Compound & Space group & Method & Result \\
\hline
NbMg$_{2}$O$_{3}$ & C2/m & r²SCAN & crystallographic density D$_{x}$ 5.255 g/cc; mean distance to the closest neighbouring atom 2.069 Å; unit-cell parameter a 5.234 Å; b lattice parameter 9.506 Å; unit-cell edge length c 2.885 Å; β (conventional cell) 123.4 ° \\
CuRuNb & P6$_{3}$/mmc & PBEsol & crystallographic density D$_{x}$ 10.15 g/cc; mean distance to the closest neighbouring atom 2.533 Å; unit-cell parameter a 4.266 Å; unit-cell edge length c 5.346 Å; avg. NN distance at the Cu site (11 neighbors) 2.686 Å \\
GaMn & Pm$\bar{3}$m & r²SCAN & crystallographic density D$_{x}$ 7.236 g/cc; mean distance to the closest neighbouring atom 2.649 Å; unit-cell parameter a 3.058 Å; avg. NN distance at the Ga site (8 neighbors) 2.649 Å \\
SnLuSbTe$_{4}$ & R3m & r²SCAN+rVV10 & crystallographic density D$_{x}$ 6.799 g/cc; mean distance to the closest neighbouring atom 3.015 Å; unit-cell parameter a 4.320 Å; unit-cell edge length c 41.97 Å; avg. NN distance at the Lu site (6 neighbors) 3.033 Å \\
TlAgRb$_{2}$I$_{4}$ & P2/m & HSE06 & crystallographic density D$_{x}$ 4.554 g/cc; mean distance to the closest neighbouring atom 3.236 Å; unit-cell parameter a 8.544 Å; b lattice parameter 5.202 Å; unit-cell edge length c 8.567 Å; β (conventional cell) 108.4 ° \\
Ir$_{6}$SiGe & I$\bar{4}$2m & r²SCAN & crystallographic density D$_{x}$ 18.60 g/cc; mean distance to the closest neighbouring atom 2.479 Å; unit-cell parameter a 5.264 Å; unit-cell edge length c 8.080 Å; average nearest-neighbor distance around Si (CN = 8) 2.526 Å; average nearest-neighbor distance around Ge (CN = 8) 2.553 Å \\
MgCd2S2Se & I-4m2 & PBEsol & crystallographic density D$_{x}$ 4.323 g/cc; mean distance to the closest neighbouring atom 2.511 Å; unit-cell parameter a 4.160 Å; unit-cell edge length c 17.41 Å; avg. NN distance at the Cd site (4 neighbors) 2.578 Å \\
Al$_{2}$In$_{5}$As$_{4}$P$_{3}$ & R3m & r²SCAN & crystallographic density D$_{x}$ 4.719 g/cc; mean distance to the closest neighbouring atom 2.516 Å; unit-cell parameter a 4.167 Å; unit-cell edge length c 71.66 Å; avg. NN distance at the P site (4 neighbors) 2.525 Å \\
MnTiNbAu & P4mm & r²SCAN & crystallographic density D$_{x}$ 9.865 g/cc; mean distance to the closest neighbouring atom 2.745 Å; unit-cell parameter a 3.265 Å; unit-cell edge length c 6.200 Å; avg. NN distance at the Mn site (14 neighbors) 2.956 Å \\
BiSr$_{2}$SbO$_{6}$ & C2/m & HSE06 & crystallographic density D$_{x}$ 6.798 g/cc; mean distance to the closest neighbouring atom 2.126 Å; unit-cell parameter a 10.14 Å; b lattice parameter 5.912 Å; unit-cell edge length c 5.954 Å; β (conventional cell) 124.5 ° \\
Cd4SSe2Te & C2/m & r²SCAN & crystallographic density D$_{x}$ 6.730 g/cc; mean distance to the closest neighbouring atom 2.781 Å; unit-cell parameter a 13.46 Å; b lattice parameter 4.041 Å; unit-cell edge length c 7.077 Å; β (conventional cell) 100.3 ° \\
MgCN$_{2}$ & I$\bar{4}$2d & PBEsol & crystallographic density D$_{x}$ 1.924 g/cc; mean distance to the closest neighbouring atom 1.432 Å; unit-cell parameter a 8.919 Å; unit-cell edge length c 5.584 Å; avg. NN distance at the Mg site (4 neighbors) 2.061 Å \\